DFT results

HSE06 at r²SCAN's lattice run on HfO2 in Pca21, N on O's site next to Si on Hf's site, charge +3, at a 3-fold site of O, C1 symmetry, local vibrational mode: the highest of 2 (remark: its lab check passed, but had no case like this) finished: harmonic vibrational frequency = 1023 cm-1
r²SCAN ΔSCF run on a-InZnO (In:Zn = 5:1), In atom (neighbours O at 2.07, 2.10, 2.12, 2.14 and 2.19 Å; nearest metal In at 3.14 Å; 2.56 Å from the defect) at interstitial H (charge +1; as a hydroxyl; nearest metals Zn at 2.5 Å, In at 2.6 Å, In at 2.6 Å, In at 3.0 Å and Zn at 3.2 Å) (remark: not checked against measurements; a learned potential made the glass; without the cell's charged background, about 0.2 eV higher per unit of positive charge) finished: core-electron binding energy shift ΔCEBE of In 3d from the In mean in the defect-free film = 0.19 eV
HISS + one-dimensional multiphonon theory with HSE06 coupling run on wurtzite GaN in P63mc, Ca on Ga's site next to Mn on Ga's site, net spin 3 μB at charge 0 and 4 μB at charge -1 (remark: from an extrapolated curve; other routes probably dominate; such values missed their lab check badly, and real capture can be far faster) finished: hole capture cross-section σ_p at room temperature via direct multiphonon emission, defect charge q = -1 before capture = 6.8e-16 cm²
HSE06 on r²SCAN geometries run on a-InGaO (In:Ga = 1:5), In atom (bonded to 5 O at 2.05 to 2.19 Å), defect-free, quenched sample 5 (remark: such values missed their lab check, which had only other elements; a learned potential made the glass) finished: C_Q (e²qQ/h) of ¹¹⁵In = 144 MHz
HSE06 (relaxed in HSE06) + transition-state theory with r²SCAN prefactors run on H interstitial in amorphous In-Ga-O (In:Ga = 1:2), 180-atom sample no. 5 (remark: a learned potential made the glass; the activation energy is too high, to judge by measurements) finished: log10 of the diffusion prefactor in cm²/s (charge +1, 100 to 400 °C) = -0.4
HSE06 on r²SCAN geometries run on SrF2 in Fm-3m, fluorite-type structure, in shear on (001) along [110], other stresses relaxed (remark: the same calculation in r2SCAN missed its lab check; in r2SCAN an instability sets in before the peak) finished: theoretical shear strength estimated at the r2SCAN peak-stress strain = 5.87 GPa
r2SCAN run on t-HfO2:Sc (P42/nmc) with 6.25% Sc on the cation sublattice and 1.56% charge-compensating V_O on the O sublattice, clamped to the polar phase's (111) plane at -3% biaxial strain, in its own lowest orientation, one quasi-random Hf30Sc2O63 cell (remark: the same calculation in r2SCAN+rVV10 missed its lab check; the tetragonal cell is distorted, and is tetragonal only on average) finished: relative energy (polar Pca2_1 film = 0) = -33.4 meV per formula unit
r²SCAN+rVV10//rev-vdW-DF2 run on elementary step chd* → cyclo[CH2CHCHCHCHCH]* + H* on Mo(110) with coadsorbed CH2CHCH2 at 2.7 per nm², 1.12 nm² cell, chd: 1,3-cyclohexadiene (remark: the same calculation in rev-vdW-DF2 missed its lab check on clean surfaces' barriers; the layer rearranges into a higher form than its reference, and a lower one may exist) finished: activation energy (E_a) relative to the adsorbed reactant state = 0.13 eV, TS energy shift, covered minus clean surface, gas-referenced = 0.92 eV
r²SCAN+rVV10 run on free-standing (001) slab of polar orthorhombic (Pca21) ZrO2 with 6 cation layers, polar axis c, 1×2 cell, with 2 × (OH⁻ added on the positive face and H⁺ added on the negative face), doped with 1 Zn for Zr and 1 O vacancy per 53 Å² cell, dopants in the outermost cation layer at the polarization's negative face (remark: not checked against measurements) finished: Zn incorporation energy (source: wurtzite ZnO, sink: monoclinic ZrO2) = -0.052 eV per Zn
r2SCAN run on non-crystalline In–Ga–Zn oxide with [In]:[Ga]:[Zn] = 2:3:1, Ga atom (bonded to 4 O; 3.80 Å from the defect) at an O vacancy with one H 3.9 Å away (charge -1; as H on metal; the missing O was bonded to 1 In, 2 Ga and 1 Zn; the metals nearest to the vacant site are Zn at 1.5 Å, Ga at 1.8 Å, Ga at 2.1 Å, Zn at 2.6 Å and In at 3.6 Å) (remark: such values missed their lab check; a learned potential made the glass; metals trap two of the electrons, and in HSE06 such forms are almost never as stable as charge +1) finished: ⁷¹Ga quadrupole coupling C_Q (eQV_zz/h) = 17.1 MHz, electric-field-gradient (EFG) asymmetry η = 0.82
optB88-vdW//rev-vdW-DF2 run on SiH3SiHSiH3 adsorbed on Si-terminated C54-TiSi2(111) precovered with 3.9 (Cp) per nm², 1.82 nm² cell (remark: the same calculation in rev-vdW-DF2 missed its lab check on clean surfaces; the layer rearranges into a higher form than its reference, and a lower one may exist; the layer has a lower arrangement that the search missed) finished: reaction energy of formation from gaseous SiH4 and gaseous H2 = 0.98 eV
HSE06 run on •Ga≡N3 defect near the Al2SiO5/GaN(0001) interface, 0.9 Å into the GaN from interface 1, the Ga face, (0001), of GaN against Al2SiO5, total charge 0, reaction: among the atoms of Ga• + H2, a step that breaks H-H and forms Ga-H (remark: one path at one site in one model; the end was held apart, and is no minimum; not checked against measurements) finished: reaction energy, ΔE = 0.43 eV
HSE06 run on 4H-SiC in P63mc, C on Si's site next to S on C's site, in its lowest form at each charge (remark: not checked against measurements) finished: (1+/0) CTL above the VBM = 2.30 eV, dε(+1/0)/dP, referenced to the VBM = -1 meV/GPa, pressure coefficient of the depth of the (+1/0) charge transition level below the conduction band edge = 4 meV/GPa
PBEsol on r²SCAN geometries run on ScAl in Pm-3m, gold diffusing by the vacancy mechanism, on Al's site, paired with a vacancy of Al (remark: not checked against measurements; the whole cell distorts, so it may depend on the cell's size; an upper bound; activation energies built on it missed their lab check) finished: migration barrier in all three dimensions = 2.62 eV, energy of the highest solute–vacancy exchange transition state above the lowest-energy solute–vacancy pair = 1.81 eV
HISS run on diamond cubic Si in Fd-3m, Al on Si's site next to Ga on Si's site, net spin 0 μB at charge 0 and 1 μB at charge -1 (remark: such values missed their lab check) finished: E(q = 0, R_eq of q = -1) − E(q = 0, R_eq of q = 0) = 0.29 eV, dimensionless Huang–Rhys coupling constant S for the defect relaxing in charge state 0 from its charge -1 geometry = 14, effective phonon energy at charge 0, 0/-1 configuration coordinate = 20 meV, E(q = -1, R_eq of q = 0) − E(q = -1, R_eq of q = -1) = 0.41 eV, dimensionless Huang–Rhys coupling constant S for the defect relaxing in charge state -1 from its charge 0 geometry = 14, effective phonon energy at charge -1, 0/-1 configuration coordinate = 29 meV
HSE06 on r²SCAN geometries run on amorphous In-Ga-Zn oxide (In:Ga:Zn = 10:1:1), O atom (bonded to 3 In at 2.14 to 2.26 Å), defect-free, quenched sample 5 (remark: such values missed their lab check; a learned potential made the glass) finished: nuclear quadrupole coupling constant C_Q of ¹⁷O = 3.70 MHz